Computed values

Q: What does HSE06 give for PdCu4 (Immm)?
A: The ΔH$_{f}$ is -0.1 eV per atom.

Task: estimate the SevenNet-l3i5 (machine-learned potential) result for GeSiO4 (Cmmm).
Answer: ΔH$_{f}$ -2.1 eV per atom

Task: estimate the rev-vdW-DF2 result for SrCuPb (P6$_{3}$/mmc) (remark: doubtful: it includes the strain energy of another functional's geometry).
Answer: ΔH$_{f}$ -0.3 eV per atom

Task: estimate the PET-MAD-S 1.6 (machine-learned potential) result for Mg$_{4}$Zn$_{2}$Se$_{5}$Te (P3m1).
Answer: ΔH$_{f}$ -1.2 eV per atom

Task: estimate the rev-vdW-DF2 result for SnPbC$_{2}$ (P3m1).
Answer: ΔH$_{f}$ 1.2 eV per atom

Q: What does HSE06+D3(BJ) give for AgAuS$_{2}$ (C2/m) (remark: doubtful: it includes the strain energy of another functional's geometry)?
A: The ΔH$_{f}$ is -0.1 eV per atom.

Q: What does PBEsol give for Ru$_{3}$Al$_{5}$ (C2/m)?
A: The ΔH$_{f}$ is -0.5 eV per atom.

Task: estimate the HSE06 result for BaBi$_{2}$Sc$_{2}$Se$_{7}$ (R32).
Answer: ΔH$_{f}$ -1.1 eV per atom

Q: What does LDA give for Ca2LaPt2PdCd3 (Amm2) (remark: doubtful: it includes the strain energy of another functional's geometry)?
A: The ΔH$_{f}$ is -0.7 eV per atom.

Q: What does rev-vdW-DF2 give for NbNO$_{2}$F$_{6}$ (C2/m)?
A: The ΔH$_{f}$ is -2.2 eV per atom.

Task: estimate the r2SCAN+D3(BJ) result for CaLuSi2 (Amm2).
Answer: ΔH$_{f}$ -0.7 eV per atom

Q: What does PBEsol give for cesium hydrogen difluoride (CsHF$_{2}$) (P6$_{3}$/mmc)?
A: The ΔH$_{f}$ is -2.3 eV per atom.
In experiments on CsHF2 (I4/mcm), the formation enthalpy is -219.5 kcal/mol (298 K).